Calculated properties

Crystal  Space group  Functional  Elastic Debye temperature [K]
MgCdZn<sub>2</sub>S<sub>4</sub>  R3m  DFT (PBEsol)  297.8